Simulation summary

r2SCAN run on Mg2Pd3Pt4 (C2/m) finished: V_zz(Mg) = -0.44 ×10²¹ V/m², η_Q(Mg) = 0.24, abs(C_Q) for Mg = 2.10 MHz, Mg NQR frequency ν_NQR (highest line) = 0.623 MHz
r2SCAN+rVV10 run on Tl2MnZr2S6 (C2/m, No. 12) finished: conduction-band effective mass along a = 0.53 mₑ, b-axis electron effective mass = 1.8 mₑ, effective mass of electrons along the ab-plane normal = 2.3 mₑ